DFT results

We ran HSE06+D3 on BClBrI in No. 11 (at a pressure of 3 GPa) and found that its calculated band gap is 3.96 eV.
We ran DFT (r2SCAN) on ScCo2ZnGe2 in No. 164 and found that its phonon-limited resistivity at 300 K is 20.5 μΩ cm.
When Ti3ZrC4 in No. 187 is calculated with DFT (PBEsol), the formation energy is -0.78 eV per atom.
We ran DFT (PBEsol) on Be2ZnHgS4 in No. 111 (biaxial ε_∥ = +0.5%, (001) plane) (remark: without LO-TO splitting) and found that its highest zone-center phonon is 534 cm⁻¹.
When ScCoNiB2 in No. 119 is calculated with DFT (r2SCAN), the resistivity times mean free path, ρλ (along c) is 6.882 10⁻¹⁶ Ω m².
When Nb3Mo5 in No. 115 is calculated with hybrid DFT (HSE06), the density of states within about 0.2 eV of the Fermi level is 0.441 states/eV per atom.
We ran DFT (r2SCAN) on TaWV2Ge2 in No. 99 (remark: doubtful: the cell and its end members may not have kept one structure) and found that its energy of mixing from TaVGe and WVGe in the P4/nmm structure is 3.724 meV/atom.
We ran MACE-MPA-0 (machine-learned potential) on ScInZn2Rh2O8 in No. 12 and found that its formation energy is -1.70 eV per atom.
When InGa5Sb6 in No. 25 is calculated with DFT (r2SCAN) (remark: doubtful: the gap is so narrow that the bands may be inverted), the electron effective mass is 0.02 electron masses.
We ran DFT (PBEsol) on Ca3PBr3 in No. 221 (uniaxial strain ε = -1% along [001]) (remark: without LO-TO splitting) and found that its highest zone-center phonon is 242 cm⁻¹.
We ran PET-OMat-S (machine-learned potential) on TiZrV2N4 in No. 156 and found that its bulk modulus is 210 GPa.
We ran r2SCAN+rVV10 on PtSnSeS2 in No. 12 ((010) plane strained biaxially by -2.25%, remaining dimensions unchanged) and found that its lowest optical phonon at the zone centre (negative if imaginary) is 31.15 cm⁻¹.
When Fe3Ni3SbAs2 in P-62m is calculated with DFT (PBEsol) (remark: not the ground state; doubtful: the cell and its end members may not have kept one structure), the energy of mixing from FeNiAs and FeNiSb in the P-62m structure is 35.13 meV/atom.
When ScBiO3 in No. 9 (biaxial ε_∥ = +1.5%, (001) plane) is calculated with DFT (r2SCAN), the lowest optical phonon at the zone centre (negative if imaginary) is 49.13 cm⁻¹.
We ran DFT (r2SCAN) on SrScAu2Ga2 in No. 164 and found that its density of states within about 0.2 eV of the Fermi level is 0.431 states/eV per atom.
We ran DFT (r2SCAN) on Ba3BrCl5 in No. 38 and found that its mean electronic relative permittivity is 3.120 and its long-wavelength refractive index (mean over directions) is 1.766.